crystal; space group; case; method; remark; result
Pb18TiSiO22; I4, no. 79; -; HSE06+D3; -; calculated band gap 2.56 eV
BaEr2O4; Pnma; -; HSE; -; average volume per atom 15.1 Å³ per atom
K4HfS4; P42/nmc; -; r2SCAN+rVV10; -; calculated band gap 3.72 eV
Ni2SnSe3(10-11); P-3m1, no. 164; no spin; LDA; -; specific surface energy 0.61 J/m^2
ordered CdTe0.2Se0.8; P3m1, no. 156; -; G0W0 from r2SCAN (with r2SCAN's spin-orbit coupling added); -; "calculated min. direct gap (G0W0, incl. SOC) 0.78 eV; smallest vertical gap minus band gap by single-shot GW including spin-orbit effects 0.00 eV"
HfZr2N4; Cmcm, no. 63; Cl_{i}; r²SCAN; -; "relaxation volume of one Cl interstitial 26.9 Å^3; M_tot(host cell + one Cl atom) − M_tot(host cell) 0.00 μB"
Cs2HgGeTe4; I-42m, no. 121; -; HSEsol; -; magnetic moment 0.00 Bohr magnetons per atom
Ba4In6O13; Iba2; -; r2SCANh; -; "calculated minimum direct energy gap 1.60 eV; mass per unit volume 6.67 g/cm3; E_hull (compound itself excluded from the hull) 32 meV/atom"
HfTe(0001); R-3m, no. 166; -; r2SCAN+rVV10; -; work function Φ 5.13 eV
TlBa16Cu31O32(10-1); C2/m, no. 12; -; r²SCAN; perhaps lowered by a distortion; specific surface energy 0.76 J/m^2
K5La4Si4O16F; I-4; -; r²SCAN; -; average volume per atom 14.4 Å³ per atom
Hf3N2; P6_3mc, no. 186; -; r²SCAN; -; bulk elastic modulus 218 GPa
α-cupric iodate; -; -; r2SCAN+U; -; average volume per atom 14.7 Å³ per atom
PdSe; P63/mmc; -; r2SCAN+rVV10; -; bulk elastic modulus 127 GPa
CaAs2P; P-1; -; r²SCAN; -; average volume per atom 22.4 Å³ per atom
ordered Hf0.5Ti0.5N; R-3m, no. 166; -; GGA-PBEsol; -; magnetic moment 0.00 Bohr magnetons per atom
Sr5Fe5O14(20-1); C2/m, no. 12; -; r²SCAN; -; specific surface energy 1.15 J/m^2
Cu2Nb8O21; C2/m, no. 12; H_{i}; the study of a defect in DD-RSH-CAM (with r2SCAN's lattice and size correction); -; "EC − ED (DD-RSH-CAM) 0.66 eV; distance of the deepest charge transition level from the closer band edge, calculated with DD-RSH-CAM 0.66 eV; DD-RSH-CAM formation energy of H_i⁺ at the VBM referenced to H2 gas -1.39 eV"
MgSiAsP; I2_12_12_1, no. 24; Ni_{i}; r2SCAN, against HSE06's band edges; -; "donor level below the CBM 1.39 eV; deepest defect level measured from the nearest band edge 0.50 eV"
titanium niobate; P1, no. 1; -; r²SCAN; -; magnetic moment 0.00 Bohr magnetons per atom
PtAuAsS2; Cmc2_1, no. 36; -; r²SCAN; -; ΔHf -0.31 eV atom⁻¹
Ag2CdGeTe3Se; P1, no. 1; -; r2SCAN+rVV10, with faces that a learned potential relaxed and DFT didn't; -; formation energy of a 5 nm nanoparticle from MLIP-relaxed slabs (no DFT relaxation) -0.102 eV atom⁻¹
Cd2GeSe4(101); I-42m, no. 121; -; the study of adsorption in HSE06 (starting from r2SCAN's structures); -; H adsorption energy (HSE06) 0.99 eV
stannite copper cadmium germanium selenide; I-42m, no. 121; -; r2SCAN+rVV10; -; ΔHf -0.40 eV atom⁻¹